Computed values

We ran AMSET without the carriers' screening of phonons (r2SCAN's bands fitted to HSE06's, with spin-orbit coupling) on Sr$_{2}$SiS$_{4}$ [P2$_{1}$/m, no. 11] and found that its mobility of holes at 600 K by AMSET is 1 cm²/(V s), its peak power factor with holes at 600 K by AMSET is 2.3 μW/(cm K²), its Seebeck coefficient with 10¹⁹ holes per cm³ at 600 K by AMSET is 480 μV/K, its peak figure of merit with holes at 600 K for an assumed lattice is 0.12, its mobility of holes at 600 K by AMSET along the second-best axis is 0.0 cm²/(V s) and its rate at which polar phonons scatter holes in the pure crystal at 600 K is 1095.1 per ps.
We ran AMSET without the carriers' screening of phonons (r2SCAN's bands fitted to HSE06's, with spin-orbit coupling) on Cd$_{4}$BeSe$_{5}$ [I-4, no. 82] and found that its mobility of holes at 600 K by AMSET is 11 cm²/(V s), its peak power factor with holes at 600 K by AMSET is 8.7 μW/(cm K²), its Seebeck coefficient with 10¹⁹ holes per cm³ at 600 K by AMSET is 417 μV/K, its peak figure of merit with holes at 600 K for an assumed lattice is 0.39, its mobility of holes at 600 K by AMSET along the second-best axis is 11 cm²/(V s) and its rate at which polar phonons scatter holes in the pure crystal at 600 K is 182.4 per ps.
When Mg$_{2}$Cd$_{3}$TeS$_{4}$ [I-4m2, no. 119] is calculated with AMSET without the carriers' screening of phonons (r2SCAN's bands fitted to HSE06's, with spin-orbit coupling), the mobility of holes at 600 K by AMSET is 8 cm²/(V s), the peak power factor with holes at 600 K by AMSET is 12.6 μW/(cm K²), the Seebeck coefficient with 10¹⁹ holes per cm³ at 600 K by AMSET is 479 μV/K, the peak figure of merit with holes at 600 K for an assumed lattice is 0.53, the mobility of holes at 600 K by AMSET along the second-best axis is 11 cm²/(V s) and the rate at which polar phonons scatter holes in the pure crystal at 600 K is 281.7 per ps.
When bismuth orthoborate [P2$_{1}$/c, no. 14] is calculated with AMSET without the carriers' screening of phonons (r2SCAN's bands fitted to HSE06's, with spin-orbit coupling), the mobility of holes at 600 K by AMSET is 3 cm²/(V s), the peak power factor with holes at 600 K by AMSET is 1.6 μW/(cm K²), the Seebeck coefficient with 10¹⁹ holes per cm³ at 600 K by AMSET is 379 μV/K, the peak figure of merit with holes at 600 K for an assumed lattice is 0.09, the mobility of holes at 600 K by AMSET along the second-best axis is 2 cm²/(V s) and the rate at which polar phonons scatter holes in the pure crystal at 600 K is 532.8 per ps.
We ran AMSET without the carriers' screening of phonons (r2SCAN's bands fitted to HSE06's, with spin-orbit coupling) on MgHg$_{2}$Se$_{3}$ [Imm2, no. 44] and found that its mobility of holes at 600 K by AMSET is 8 cm²/(V s), its peak power factor with holes at 600 K by AMSET is 9.3 μW/(cm K²), its Seebeck coefficient with 10¹⁹ holes per cm³ at 600 K by AMSET is 424 μV/K, its peak figure of merit with holes at 600 K for an assumed lattice is 0.37, its mobility of holes at 600 K by AMSET along the second-best axis is 6 cm²/(V s) and its rate at which polar phonons scatter holes in the pure crystal at 600 K is 275.5 per ps.
We ran AMSET without the carriers' screening of phonons (r2SCAN's bands fitted to HSE06's, with spin-orbit coupling) on MgZnSi2As4 [I-4] and found that its mobility of holes at 600 K by AMSET is 80 cm²/(V s), its peak power factor with holes at 600 K by AMSET is 26.1 μW/(cm K²), its Seebeck coefficient with 10¹⁹ holes per cm³ at 600 K by AMSET is 354 μV/K, its peak figure of merit with holes at 600 K for an assumed lattice is 0.75, its mobility of holes at 600 K by AMSET along the second-best axis is 71 cm²/(V s) and its rate at which polar phonons scatter holes in the pure crystal at 600 K is 39.7 per ps.
When LiCuIn$_{2}$Te$_{4}$ [I-4, no. 82] is calculated with AMSET without the carriers' screening of phonons (r2SCAN's bands fitted to HSE06's, with spin-orbit coupling), the mobility of holes at 600 K by AMSET is 41 cm²/(V s), the peak power factor with holes at 600 K by AMSET is 16.4 μW/(cm K²), the Seebeck coefficient with 10¹⁹ holes per cm³ at 600 K by AMSET is 369 μV/K, the peak figure of merit with holes at 600 K for an assumed lattice is 0.64, the mobility of holes at 600 K by AMSET along the second-best axis is 40 cm²/(V s) and the rate at which polar phonons scatter holes in the pure crystal at 600 K is 76.6 per ps.
When K$_{2}$MgSnTe$_{4}$ [I-42m, no. 121] is calculated with AMSET without the carriers' screening of phonons (r2SCAN's bands fitted to HSE06's, with spin-orbit coupling), the mobility of holes at 600 K by AMSET is 7 cm²/(V s), the peak power factor with holes at 600 K by AMSET is 9.3 μW/(cm K²), the Seebeck coefficient with 10¹⁹ holes per cm³ at 600 K by AMSET is 469 μV/K, the peak figure of merit with holes at 600 K for an assumed lattice is 0.44, the mobility of holes at 600 K by AMSET along the second-best axis is 7 cm²/(V s) and the rate at which polar phonons scatter holes in the pure crystal at 600 K is 224.1 per ps.